ordered Mg₀.₂₅Cd₀.₂₅Zn₀.₅S in No. 38 was studied in r²SCAN, where its lowest optical phonon at the zone centre (negative if imaginary) equals 29.39 cm⁻¹.
ordered Cs₀.₂₅Rb₀.₂₅Li₀.₅Br₀.₅Cl₀.₅ in No. 38 was studied in GGA-PBEsol, where its highest zone-centre vibration of the computed cell equals 351.6 cm⁻¹.
CuAgB2S2Se2 in C2 was studied in SG4 (remark: doubtful: it includes the strain energy of another functional's geometry), where its formation energy equals -0.17 eV/atom.
Hf₃TaO in No. 221 (uniaxial strain ε = +4.5% along [110]) was studied in HSE, where its density of states within about 0.2 eV of the Fermi level equals 0.375 states/eV per atom, its energy relative to the unstrained cell equals 26.88 meV/atom and its uniaxial stress, positive in tension equals 10.35 GPa.
Within RS-DDH, Cs₂HgBr₃Cl in No. 8 is found to have a calculated band gap of 4.40 eV.
Within HSE, PtPdCu₆ in No. 123 is found to have a formation energy of -0.18 eV/atom.
Within SCAN+rVV10, Sc2Al3AgSe8 in Imm2 is found to have a hole mass (harmonic mean over directions) of 0.430 m_e and an energy of mixing from Sc5AgSe8 and Al5AgSe8 in the F-43m structure of 13.34 meV/atom.
Cs₂NaTaTe₄ in No. 121 was studied in r²SCAN, where its volume equals 42.4 Å³/atom.
Within LDA, Ta₄AlW₅ in No. 123 is found to have a density of states within about 0.2 eV of the Fermi level of 0.718 states/eV per atom.
Within SOGGA, CdLa₂N₂ in No. 139 is found to have a volume of 18.7 Å³/atom.
Co₅Li in No. 123 was studied in GGA-PBEsol, where its volume equals 10.8 Å³/atom.
BaRhGeSi2 in I4mm was studied in r²SCAN, where its resistivity times mean free path, ρλ (along c) equals 20.61 10⁻¹⁶ Ω m².